With PET-OMat-S (machine-learned potential), we obtain for Y2Sc3In2N7 [R3m] (-3% biaxial strain parallel to (0001)) (remark: without LO-TO splitting) a highest Γ-point phonon frequency of 627 cm-1.
With LDA, we obtain for Al8C2S7O [Cm] (remark: doubtful: the cell and its end members may not have kept one structure) an E_mix (ref. Al4CO4 and Al4CS4, both Cmc21) of 68.95 meV atom⁻¹.
With rev-vdW-DF2, we obtain for Pb2Sn2SeTe3 [R3m] an average volume per atom of 33.4 Å³ per atom.
With SevenNet-0 (machine-learned potential), we obtain for WNi3Pd [Cm] (remark: doubtful: it relaxed to a cell whose proportions differ from the given one's by over 8%) an average volume per atom of 12.5 Å³ per atom.
Calculations on LaAlIn2O6 [R-3] with PBEsol yield an ε_s of 14.2.
Calculations on IrCu3 [I4/mmm] with r2SCAN yield a computed bandgap energy of 0.00 eV.
Calculations on SiZrCN [R3m] with r2SCAN+rVV10 yield a mean density of states in a window of roughly ±0.2 eV centred on E_F of 0.274 states/eV per atom and an avg. Fermi velocity v_F of 6.177 10⁵ m/s.
Calculations on MoPtNi2 [I4/mmm] with PET-OMat-S (machine-learned potential) yield a compression modulus of 236 GPa.
Calculations on BaGeAs [P-6m2] with PBEsol+D3(BJ) yield an average volume per atom of 26.7 Å³ per atom.
With HSE06, we obtain for VRu2Zn [P4/mmm] (under an applied pressure of 16 GPa) an average volume per atom of 12.5 Å³ per atom.
With LAK, we obtain for CaYIrRh3 [R3m] (+2.4% shear deformation between [0001] and [1-100]) a mean density of states in a window of roughly ±0.2 eV centred on E_F of 0.774 states/eV per atom.
Calculations on La3FeSb [P4mm] with PBEsol (remark: doubtful) yield an average nearest-neighbor distance ⟨d_NN⟩ of 2.696 Å.